Simulation summary

Formula; Case; Functional; Remark; Result
Si vacancy (V_Si) near the interface of SiO2 with the polar basal faces of 4H-SiC; interface 1: SiO2 on the (0001) Si-polar face of 4H-SiC, site 3.2 Å into the 4H-SiC, 4 C neighbours; HSE06; "one site in one model; the defect moves or rebonds away from this site; this method missed its lab check"; "defect level (+1/-1) above EV of a-SiO2 4.01 eV; trap depth below the conduction band of amorphous SiO2, +1/-1 transition 3.47 eV"
a Si dangling bond (backed by three O) near the interface of SiO2 on Si(001) under 1.5% biaxial compression; 3.3 Å into the amorphous SiO2 from interface 2; HSE06; "one site in one model; one charge is only metastable; this method missed its lab check"; "defect level (0/-1) above EV of a-SiO2 5.39 eV; trap depth below the conduction band of amorphous SiO2, 0/-1 transition 2.08 eV"